Calculated properties

With r2SCAN+rVV10, we obtain for triclinic CsInSb3As (space group P1, triclinic) a bulk modulus of 17 GPa.
Calculations on wurtzite CdO (space group P63mc) with r²SCAN yield a bulk modulus of 100 GPa. Experimentally, CdO (monteponite, Fm-3m) has a bulk modulus of 148 GPa (isothermal).